First-principles data

We ran r2SCAN on HSE06 geometries on a Be substitutional on B complexed with a Si substitutional on B (Be_B–Si_B) in hexagonal BN (at the measured lattice, charge +1, spin 1/2, about C1 symmetry, nucleus: N with 3 B at 1.42 to 1.45 Å, 2.45 Å from the atom with the most spin) and found that its e²Qq/h (¹⁴N) is -0.57 MHz and its spin density integrated over the atom's Voronoi cell is 0.045 electrons.

We ran r2SCAN on HSE06 geometries on a C substitutional on N complexed with a Mg substitutional on Al (C_N–Mg_Al) in w-AlN (charge 0, spin 1, about Cs symmetry, nucleus: N with 4 Al at 1.87 to 1.92 Å, 3.11 Å from the atom with the most spin, mean of 2 alike) (remark: the ground state is unsure) and found that its e²Qq/h (¹⁴N) is 0.44 MHz and its spin density integrated over the atom's Voronoi cell is 0.065 electrons.

We ran r2SCAN on HSE06 geometries on Be on Ga's site in wurtzite GaN (P63mc) (charge 0, spin 1/2, about C3v symmetry, nucleus: N with 1 Be at 1.71 Å and 3 Ga at 1.95 to 1.97 Å, 3.31 Å from the atom with the most spin, mean of 3 alike) and found that its e²Qq/h (¹⁴N) is -0.91 MHz and its spin density integrated over the atom's Voronoi cell is 0.022 electrons.